First-principles data

Calculations on Al0.83Sc0.17N (wurtzite), La content 12.5% of cation sites (fully relaxed, single Al34Sc8La6N48 SQS) with r2SCAN+rVV10 yield a static dielectric constant perpendicular to c at fixed strain of 11.34 and an ε_zz (static, z ∥ c) at constant strain of 14.80. With HSE06-D3(BJ)//r2SCAN+rVV10, we obtain for the reaction Ru(EtCp)(NC4H4) → C11H12NRu* + H* (by C-H scission; Ru(EtCp)(NC4H4) = (ethylcyclopentadienyl)(pyrrolyl)ruthenium) on amorphous MoO3 slab with a surface OH density of 4.1 per nm², modeling the native oxide on molybdenum (slab cell with a surface area of 1.46 nm²) (remark: r2SCAN+rVV10 missed its lab check on barriers; from a constrained structure, not a true saddle; its electronic state is in doubt; one patch of a glass that a learned potential made) an activation barrier relative to the adsorbed state of 3.55 eV and a transition-state energy referenced to the reactants at infinite separation of 2.21 eV. Calculations on a C atom (bonded to H, N and 2 C; one of 2 alike) of intact adsorbed SiH3(NiPr2) on bare RuAl(110) surface (adsorption density 1.00 nm⁻²) with PBEsol ΔSCF on r2SCAN+rVV10 geometries (remark: not checked against measurements; at best metastable, as a reacted form is lower) yield a core-level C 1s binding-energy shift (relative to C bonded to H, N and 2 C in gaseous SiH3(NiPr2), after adding the adsorbate-free surface's work function) of -0.78 eV. With RPBE-D3//r2SCAN+rVV10, we obtain for AlMe3 adsorbed on α-cristobalite SiO2(101) with 4.9 Cl per nm² (coverage 0.61 per nm², intact) (remark: not checked against measurements; counts from the monomer, though the vapour can be largely dimers; at best metastable, as a reacted form is lower in r2SCAN+rVV10) an adsorbate binding energy E_b (more negative = stronger binding) of -0.31 eV. Calculations on a Zn atom (bonded to 4 O and 1 H; to 5 O without the defect; 1.72 Å from the defect) at an O vacancy holding two H (charge 0; as two H on metals; the missing O was bonded to 2 In and 2 Zn; nearest metals Zn at 1.9 Å, Zn at 2.3 Å, In at 2.4 Å, In at 2.6 Å and Zn at 2.7 Å) in amorphous In-Zn oxide (In:Zn = 1:3) with HSE06 on r2SCAN geometries (remark: such values missed their lab check; a learned potential made the glass; includes a lasting rearrangement of the glass) yield a ⁶⁷Zn quadrupole coupling C_Q (eQV_zz/h) of 13.8 MHz. Calculations on W_Hf defect near the interface between amorphous HfO2 and the amorphous InGa3Zn2O8 beneath it (at a depth of 0.6 Å in amorphous HfO2 from interface 2, 6-fold coordinated by O) with TASK (remark: one site in one model; one charge is only metastable; the same calculation in HSE06 missed its lab check) yield a +1/0 CTL referenced to the VBM of amorphous InGa3Zn2O8 of 2.85 eV. Calculations on the H-transfer step from adsorbed BH2Br to the Mo(321) surface, BH2Br* → BHBr* + H* with r2SCAN+rVV10//rev-vdW-DF2 (remark: not checked against measurements) yield a reaction energy for separately adsorbed reactants and products of 0.03 eV. With rev-vdW-DF2, we obtain for a single Cu adatom on TiN(111), with a full layer of O in the places of the next N, and H on one O in three (remark: the same calculation in r2SCAN+rVV10 missed its lab check on metal adatoms; the adatom is only metastable, as it can react with the surface; an idealized termination) an E_ad, free-atom reference (negative for exothermic adsorption) of -0.999 eV.